PET-OMat-S (machine-learned potential) gives tetragonal SrSnO₂ (P4mm) (remark: doubtful: it relaxed to a cell whose proportions differ from the given one's by over 8%) an elastic constant C11 of 51.60 GPa, an elastic constant C12 of 80.03 GPa, an elastic constant C13 of 25.90 GPa, an elastic constant C33 of 14.59 GPa and an elastic constant C44 of 12.22 GPa.

PBEsol predicts that hexagonal K₂CdZnAs₂ (P6̄m2) (remark: doubtful: the cell is unstable against strain in DFT) has an elastic constant C11 of 54.48 GPa, an elastic constant C12 of 70.56 GPa, an elastic constant C13 of 7.98 GPa, an elastic constant C33 of 31.75 GPa and an elastic constant C44 of 13.27 GPa.

PET-MAD-S 1.6 (machine-learned potential) gives rhombohedral PbSnPBi (R3m) (remark: doubtful: it relaxed to a cell whose proportions differ from the given one's by over 8%) an elastic constant C11 of 34.52 GPa, an elastic constant C12 of 45.74 GPa, an elastic constant C13 of 24.23 GPa, an elastic constant C33 of 23.93 GPa and an elastic constant C44 of 4.54 GPa.

PET-OMat-S (machine-learned potential) predicts that rhombohedral Cd₂SbBr (R3̄m) has an elastic constant C11 of 35.90 GPa, an elastic constant C12 of 38.55 GPa, an elastic constant C13 of 23.09 GPa, an elastic constant C33 of 51.26 GPa and an elastic constant C44 of 4.04 GPa.

EAM (force field) gives tetragonal MoFeCo₃Cu₃ (P4̄m2) an elastic constant C11 of 124.0 GPa, an elastic constant C12 of 145.6 GPa, an elastic constant C13 of 120.7 GPa, an elastic constant C33 of 137.6 GPa and an elastic constant C44 of 80.71 GPa.

PET-MAD-S 1.6 (machine-learned potential) gives cubic Bi₃AlN₄ (P4̄3m) (remark: doubtful: the cell is unstable against strain in DFT) an elastic constant C11 of 126.9 GPa, an elastic constant C12 of 95.29 GPa and an elastic constant C44 of -110.6 GPa.

PET-OMat-S (machine-learned potential) gives tetragonal MgPbBi₂ (P4/mmm) an elastic constant C11 of 39.50 GPa, an elastic constant C12 of 46.71 GPa, an elastic constant C13 of 33.83 GPa, an elastic constant C33 of 63.10 GPa and an elastic constant C44 of 9.28 GPa.

PBE+D3(BJ) gives tetragonal LaB₂ (I4/mmm) (remark: doubtful: the cell is unstable against strain in DFT) an elastic constant C11 of 130.4 GPa, an elastic constant C12 of 50.65 GPa, an elastic constant C13 of 11.59 GPa, an elastic constant C33 of 182.4 GPa and an elastic constant C44 of -27.31 GPa.

PET-OMat-S (machine-learned potential) predicts that tetragonal HgPbBi₂ (P4/mmm) has an elastic constant C11 of 48.24 GPa, an elastic constant C12 of 51.53 GPa, an elastic constant C13 of 35.22 GPa, an elastic constant C33 of 65.77 GPa and an elastic constant C44 of 5.66 GPa.

PBEsol predicts that rhombohedral Ba₂SbTaO₆ (R3̄) (remark: doubtful: the cell is unstable against strain in DFT) has an elastic constant C11 of 111.8 GPa, an elastic constant C12 of 223.3 GPa, an elastic constant C13 of 98.16 GPa, an elastic constant C33 of 191.5 GPa and an elastic constant C44 of -10.83 GPa.

SevenNet-0 (machine-learned potential) predicts that NiCuSn (P3m1) has an elastic constant C11 of 101.9 GPa, an elastic constant C12 of 105.4 GPa, an elastic constant C13 of 112.8 GPa, an elastic constant C33 of 197.8 GPa and an elastic constant C44 of 54.21 GPa.

MACE-MPA-0 (machine-learned potential) gives tetragonal Ba₂S₃ (I4₁md) an elastic constant C11 of 59.89 GPa, an elastic constant C12 of 3.61 GPa, an elastic constant C13 of 27.03 GPa, an elastic constant C33 of 73.62 GPa and an elastic constant C44 of -11.53 GPa.

rev-vdW-DF2 predicts that GeZnO2 (P4mm) (remark: doubtful: the cell is unstable against strain in DFT) has an elastic constant C11 of 70.03 GPa, an elastic constant C12 of 91.93 GPa, an elastic constant C13 of 10.97 GPa, an elastic constant C33 of 17.15 GPa and an elastic constant C44 of -8.62 GPa.

PBEsol predicts that Sn3SSeTe (P3m1) (on the lattice of Pb3SSeTe) (remark: doubtful) has an elastic constant C11 of 66.49 GPa, an elastic constant C12 of 18.11 GPa, an elastic constant C13 of 15.48 GPa, an elastic constant C33 of 27.66 GPa and an elastic constant C44 of -52.04 GPa.

MACE-MPA-0 (machine-learned potential) gives Ta (Fm-3m) (remark: doubtful: the cell is unstable against strain in DFT) an elastic constant C11 of 85.86 GPa, an elastic constant C12 of 230.7 GPa and an elastic constant C44 of -9.11 GPa.

SevenNet-0 (machine-learned potential) gives trigonal Hf₂N₂O (P3̄m1) (remark: doubtful: the cell is unstable against strain in DFT) an elastic constant C11 of 319.1 GPa, an elastic constant C12 of 209.2 GPa, an elastic constant C13 of 154.5 GPa, an elastic constant C33 of 178.4 GPa and an elastic constant C44 of 71.81 GPa.

PBE gives beta-Ti (remark: doubtful: the cell is unstable against strain in DFT) an elastic constant C11 of 92.04 GPa, an elastic constant C12 of 113.7 GPa and an elastic constant C44 of 40.94 GPa.

PET-OMat-S (machine-learned potential) gives cubic NiV₂ (Fm3̄m) an elastic constant C11 of 150.3 GPa, an elastic constant C12 of 135.6 GPa and an elastic constant C44 of -5.30 GPa.

MACE-MPA-0 (machine-learned potential) predicts that Ag3Cu2AuSn2 (R3m) has an elastic constant C11 of 110.1 GPa, an elastic constant C12 of 79.28 GPa, an elastic constant C13 of 68.00 GPa, an elastic constant C33 of 117.9 GPa and an elastic constant C44 of 2.87 GPa.

PBE gives Co (Im-3m) (remark: doubtful: the cell is unstable against strain in DFT) an elastic constant C11 of 194.5 GPa, an elastic constant C12 of 218.8 GPa and an elastic constant C44 of 140.3 GPa.

PBEsol predicts that fcc Pt (remark: doubtful) has an elastic constant C11 of 349.6 GPa. When it is measured, the C11 is 346.7 GPa (single crystal, 300 K).

PBEsol gives tetragonal ThRu₂Pb₂ (I4/mmm) (remark: doubtful: the cell is unstable against strain in DFT) an elastic constant C11 of 114.9 GPa, an elastic constant C12 of 148.5 GPa, an elastic constant C13 of 105.0 GPa, an elastic constant C33 of 193.0 GPa and an elastic constant C44 of 21.37 GPa.

PBEsol gives bcc Ni (remark: doubtful: the cell is unstable against strain in DFT) an elastic constant C11 of 158.1 GPa, an elastic constant C12 of 245.7 GPa and an elastic constant C44 of 170.5 GPa.

SevenNet-l3i5 (machine-learned potential) gives hexagonal Au₂AgIn (P6̄m2) an elastic constant C11 of 75.74 GPa, an elastic constant C12 of 75.39 GPa, an elastic constant C13 of 98.63 GPa, an elastic constant C33 of 164.3 GPa and an elastic constant C44 of 22.27 GPa.